Pca2₁ ZrO2 with La on 6.25% and Nb on 6.25% of the cation sites (ε_biax = 0%, (001) film, one Zr28La2Nb2O64 SQS, monodomain, axes: 1 long, 3 along P (P = 0 in fluorite)) was studied in r2SCAN meta-GGA (remark: not checked against measurements), where its piezoelectric tensor component e33 equals -1.80 C m⁻², its piezoelectric tensor component e31 equals -2.52 C m⁻², its piezoelectric tensor component e32 equals -1.99 C m⁻², its piezoelectric tensor component e15 equals -0.37 C m⁻² and its piezoelectric tensor component e24 equals 0.81 C m⁻².
The etch step (*Ge)GeF3 + HF(g) + HF(g) → *GeH + GeF4(g) + HF(g) (HF breaking the last Ge-Ge back bond, with a second HF as the proton's relay; once the site has reacted with 2 HF) on hydrogen-passivated Ge(100)-2×1 surface with one hydrogen atom on each dimer atom (computational cell spanning 1.28 nm² in the surface plane) was studied in rev-vdW-DF2//r²SCAN+rVV10 (remark: r2SCAN+rVV10 missed its lab check on barriers; a barrierless path may exist; a better way to the gas may need less; other bonds change too; the products lie above the transition state; the saddle covers only part of the step), where its overall Ea (max. rise from any state to a later one, incl. desorption) equals 2.24 eV.
Within HSE06+rVV10 on r²SCAN+rVV10 geometries, single rhenium adatom on suspended monolayer WS2 (1H polytype) without defects (remark: not checked against measurements; a trap on the path costs more to leave; assumes that the spin changes freely) is found to have a ΔE‡ for passage through the sheet, relative to the landing site of 1.85 eV.
the gas-phase reaction RhCp(chd) + H2 → RhH(chd) + CpH (chd: 1,3-cyclohexadiene) was studied in ωB97M-V//PBE0-D3(BJ) (remark: not checked against measurements), where its 298 K reaction enthalpy equals 232.3 kJ mol⁻¹, its reaction free energy at 298 K and 1 bar equals 211 kJ mol⁻¹, its reaction free energy at 500 K and 1 bar equals 197 kJ mol⁻¹ and its reaction free energy at 700 K and 1 bar equals 183 kJ mol⁻¹.
MoHI3/Mo(110) was studied in rev-vdW-DF2 (remark: this method missed its lab check; some starts fell apart, so it may be short-lived), where its energy of formation from Mo(s), HI(g) and H2(g) equals -6.89 eV.
Within r²SCAN-D4//PBE0-D3(BJ), the gas-phase reaction AlH2F → AlH + HF (remark: not checked against measurements; the saddle lies below the separated products) is found to have a single-step enthalpy barrier at 298 K of 318.6 kJ mol⁻¹.
Within HSE06 hybrid DFT, the carbon–copper complex (C_Si–Cu_i) in α-quartz silica (charge +2, spin 1/2, about C1 symmetry, nucleus: Cu with 3 O at 1.80 to 2.14 Å and 1 Si at 2.61 Å, part of the defect and with the most spin) (remark: transition-metal guests' couplings missed their lab check; the orbital term is left out, and may be large) is found to have a ⁶³Cu anisotropic hyperfine constant b (A∥ = a + 2b) of 269 MHz.
An O atom (bonded to 1 In and 2 Ga at 1.88 to 2.18 Å) in amorphous In-Ga-Zn oxide (In:Ga:Zn = 2:2:1) (defect-free, quenched sample 2) was studied in r2SCAN meta-GGA (remark: such values missed their lab check; a learned potential made the glass), where its ¹⁷O C_Q equals -4.33 MHz and its quadrupole asymmetry parameter η equals 0.80.
Within HSE06 hybrid DFT, an O vacancy near the interface of amorphous HfO2 on amorphous InGa3Zn2O8 (4.1 Å into the amorphous InGa3Zn2O8 from interface 1, at a site bonded to 1 Ga + 2 In) (remark: one site in one model; this method missed its lab check) is found to have an isotropic In-115 hyperfine coupling constant of the atom with the largest spin density, charge state +1 of 3414.7 MHz.
the conversion of adsorbed RuO(OH) and adsorbed hydrogen into adsorbed RuO and adsorbed H2O on Ru(0001) was studied in RPBE//rev-vdW-DF2 (remark: this method puts whole depositions too far uphill), where its energy change of the surface reaction, each species adsorbed on its own equals 0.42 eV.
Within r2SCAN meta-GGA, an Ti atom inserted into amorphous Ta75Si25 (atom relaxed after insertion at the largest voids, unweighted mean over sites) (remark: a learned potential made the glass) is found to have a Bader partial charge of titanium at the transition state of the lowest-activation-energy hop of 0.87 e, an atomic volume of Ti from Bader analysis, saddle point of the easiest hop of 11.0 Å3, a magnetic moment on Ti at the transition state for the lowest-energy-barrier hop of 0.0 Bohr magnetons and a dNN(Ti) at the saddle point of the lowest-barrier hop of 2.45 angstrom.
Within r2SCAN meta-GGA, O vacancy in a-InGaZnO4 (quench rate 3 K/ps) (averaged over samples, Fermi level at EC, chemical potential from ½O2) (remark: a learned potential made the glass; not checked against measurements) is found to have an E_f + Em (lowest formation energy, long-range migration barrier), q = +2 of 3.56 eV.